Simulation summary

| Compound | Space group | Theory | Bulk modulus [GPa] |
|---|---|---|---|
| LaY7Cr8Te8O48 | #2 | r²SCAN+U | 159 |
| LiSiF5 | #15 | r²SCAN+rVV10 | 27 |
| Hf4CoGa | #124 | DFT (r2SCAN) | 124 |
| Co2RuSn3 | #51 | DFT (r2SCAN) | 129 |
| Ca3Ti2O7 | Cmc21 | DFT (PBEsol) | 154 |
| Hf12Sn3TcO32 | #5 | DFT (r2SCAN) | 195 |
| Al2CS | #122 | DFT (r2SCAN) | 121 |
| CaPtSb | #62 | r²SCAN+rVV10 | 95 |